At the r2SCAN+rVV10 level, a Re_Hf center in 1T-HfS2 shows a distance from the Re atom to its nearest neighbour, S (charge -1) of 2.46 Å, a displacement of the Re atom from the lattice site (charge -1) of 0.06 Å, a distance from the Re atom to its nearest neighbour, S (charge -2) of 2.43 Å and a displacement of the Re atom from the lattice site (charge -2) of 0.25 Å.